We ran transition-state theory on HSE06-D3(BJ)//r²SCAN+rVV10 on the reaction MoF6 → MoF5* + F* on hydroxyl-covered hexagonal La₂O₃(0001) (OH coverage 10.0 nm⁻²) (surface cell area 1.20 nm², p = 10 Pa) (remark: r2SCAN+rVV10 missed its lab check on sticking probabilities; other bonds change too; the slab has a lower form; the surface has many forms, and lower ones may exist) and found that its log10 of the reverse rate constant in s⁻¹ (250 °C) is 4.3.
We ran transition-state theory on r²SCAN+rVV10 on the reaction Ru(EtCp)(dmpd) → C14H19Ru* + H* (by C-H scission, on the surface's metal atoms; Ru(EtCp)(dmpd) = (2,4-dimethylpentadienyl)(ethylcyclopentadienyl)ruthenium) on uncovered cubic TaN(100) in a distorted form (surface cell area 1.54 nm², p = 10 Pa) (remark: this method missed its lab check on sticking probabilities; a higher saddle may lie on the way; a structure isn't fully relaxed; its electronic state is in doubt; other bonds change too; the ideal slab's distortion is peculiar to this cell) and found that its log10 of the reverse rate constant in s⁻¹ (250 °C) is 3.6 and its log10 of the reaction probability per collision (250 °C) is 0.0.